Calculated properties

reaction 3 MoO2I2(g) → Mo(s) + 2 MoOI3(g) + 2 O2(g) by RPBE//rev-vdW-DF2 (remark: this method missed its lab check, putting depositions too far uphill) → electronic energy of reaction 9.99 eV, reaction free energy ΔG(T = 200 °C, p$_i$ = 1 bar for each gas) 9.13 eV, reaction free energy ΔG(T = 300 °C, p$_i$ = 1 bar for each gas) 8.96 eV, reaction free energy ΔG(T = 400 °C, p$_i$ = 1 bar for each gas) 8.78 eV
the reaction RuH2(PF3)4(g) + Al(CH3)3(g) → RuAl(s) + 4 PF3(g) + 1/2 C2H6(g) + 2 CH4(g) by r²SCAN+rVV10//rev-vdW-DF2 (remark: this method missed its lab check, putting depositions too far uphill) → electronic energy of reaction 0.01 eV, reaction free energy ΔG(T = 200 °C, p$_i$ = 1 bar for each gas) -2.92 eV, reaction free energy ΔG(T = 300 °C, p$_i$ = 1 bar for each gas) -3.51 eV, reaction free energy ΔG(T = 400 °C, p$_i$ = 1 bar for each gas) -4.08 eV
reaction TiCl4(g) + Si2Cl6(g) + 5 H2(g) → TiSi2(s) + 10 HCl(g) by optB88-vdW//rev-vdW-DF2 (remark: this method missed its lab check, putting depositions too far uphill) → electronic energy of reaction 8.28 eV, reaction free energy ΔG(T = 200 °C, p$_i$ = 1 bar for each gas) 6.15 eV, reaction free energy ΔG(T = 300 °C, p$_i$ = 1 bar for each gas) 5.70 eV, reaction free energy ΔG(T = 400 °C, p$_i$ = 1 bar for each gas) 5.27 eV
the reaction 8/7 MoSi2(s) + MoCl4(g) → 3/7 Mo5Si3(s) + SiCl4(g) by RPBE//rev-vdW-DF2 (remark: this method missed its lab check, putting depositions too far uphill) → electronic energy of reaction -1.78 eV, reaction free energy ΔG(T = 200 °C, p$_i$ = 1 bar for each gas) -1.61 eV, reaction free energy ΔG(T = 300 °C, p$_i$ = 1 bar for each gas) -1.58 eV, reaction free energy ΔG(T = 400 °C, p$_i$ = 1 bar for each gas) -1.54 eV
reaction 2 Al(CH3CH(CH2)CH3)3(g) + NiCp(NO)(g) → NiAl(s) + AlCp(g) + 6 CH3C(CH2)CH3(g) + 3 H2(g) + NO(g) by optB88-vdW//rev-vdW-DF2 (remark: this method missed its lab check, putting depositions too far uphill) → electronic energy of reaction 4.70 eV, reaction free energy ΔG(T = 200 °C, p$_i$ = 1 bar for each gas) -1.89 eV, reaction free energy ΔG(T = 300 °C, p$_i$ = 1 bar for each gas) -3.06 eV, reaction free energy ΔG(T = 400 °C, p$_i$ = 1 bar for each gas) -4.24 eV
reaction Ir(acac)3(g) + 3/2 Si2H6(g) → Ir(s) + 3 SiH3OC(CH3)(CHC(CH3)(O))(g), acac: acetylacetonate by rev-vdW-DF2 (remark: this method missed its lab check, putting depositions too far uphill) → electronic energy of reaction -2.00 eV, reaction free energy ΔG(T = 200 °C, p$_i$ = 1 bar for each gas) -2.59 eV, reaction free energy ΔG(T = 300 °C, p$_i$ = 1 bar for each gas) -2.71 eV, reaction free energy ΔG(T = 400 °C, p$_i$ = 1 bar for each gas) -2.83 eV
reaction 7/2 [Al(N(CH3)2)3]2(g) + TiF4(g) → Al3Ti(s) + 4 Al(N(CH3)2)2F(g) + 13 CH3NCH2(g) + 13/2 H2(g) by RPBE//rev-vdW-DF2 (remark: this method missed its lab check, putting depositions too far uphill) → electronic energy of reaction 16.98 eV, reaction free energy ΔG(T = 200 °C, p$_i$ = 1 bar for each gas) -0.27 eV, reaction free energy ΔG(T = 300 °C, p$_i$ = 1 bar for each gas) -3.34 eV, reaction free energy ΔG(T = 400 °C, p$_i$ = 1 bar for each gas) -6.41 eV
reaction 2 Ru(dmbd)(CO)3(g) + 3 SiH4(g) → Ru2Si3(s) + 4 CH3CCH(g) + 6 CO(g) + 8 H2(g), dmbd: 2,3-dimethylbutadiene by RPBE//rev-vdW-DF2 (remark: this method missed its lab check, putting depositions too far uphill) → electronic energy of reaction 8.81 eV, reaction free energy ΔG(T = 200 °C, p$_i$ = 1 bar for each gas) -1.05 eV, reaction free energy ΔG(T = 300 °C, p$_i$ = 1 bar for each gas) -2.84 eV, reaction free energy ΔG(T = 400 °C, p$_i$ = 1 bar for each gas) -4.64 eV
reaction ScCp3(g) + 3 Al(CH3CH(CH2)CH3)3(g) → Al3Sc(s) + 3 CpH(g) + 3 CH3CH(CH3)CH3(g) + 6 CH3C(CH2)CH3(g) by r²SCAN+rVV10//rev-vdW-DF2 (remark: this method missed its lab check, putting depositions too far uphill) → electronic energy of reaction 4.03 eV, reaction free energy ΔG(T = 200 °C, p$_i$ = 1 bar for each gas) -2.37 eV, reaction free energy ΔG(T = 300 °C, p$_i$ = 1 bar for each gas) -3.61 eV, reaction free energy ΔG(T = 400 °C, p$_i$ = 1 bar for each gas) -4.82 eV
RuF₅(g) + 9/2 SiHCl₃(g) → RuSi(s) + 9/4 SiCl₄(g) + 5/4 SiF₄(g) + 9/2 HCl(g) by rev-vdW-DF2 (remark: this method missed its lab check, putting depositions too far uphill) → electronic energy of reaction -8.44 eV, reaction free energy ΔG(T = 200 °C, p$_i$ = 1 bar for each gas) -9.57 eV, reaction free energy ΔG(T = 300 °C, p$_i$ = 1 bar for each gas) -9.79 eV, reaction free energy ΔG(T = 400 °C, p$_i$ = 1 bar for each gas) -10.01 eV
reaction 1/2 Ni2Si(s) + Si2Cl6(g) → NiSi(s) + 3/2 SiCl4(g) by RPBE//rev-vdW-DF2 (remark: not checked against measurements) → electronic energy of reaction -0.27 eV, reaction free energy ΔG(T = 200 °C, p$_i$ = 1 bar for each gas) -0.53 eV, reaction free energy ΔG(T = 300 °C, p$_i$ = 1 bar for each gas) -0.57 eV, reaction free energy ΔG(T = 400 °C, p$_i$ = 1 bar for each gas) -0.61 eV
reaction Rh(CH2CHCH2)(CO)2(g) + 2 Al(CH3)2Cl(g) → RhAl(s) + Al(CH3)Cl2(g) + CH3CHCH2(g) + 3/2 C2H2(g) + 2 CO(g) + 5/2 H2(g) by RPBE//rev-vdW-DF2 (remark: this method missed its lab check, putting depositions too far uphill) → electronic energy of reaction 3.51 eV, reaction free energy ΔG(T = 200 °C, p$_i$ = 1 bar for each gas) 0.08 eV, reaction free energy ΔG(T = 300 °C, p$_i$ = 1 bar for each gas) -0.51 eV, reaction free energy ΔG(T = 400 °C, p$_i$ = 1 bar for each gas) -1.10 eV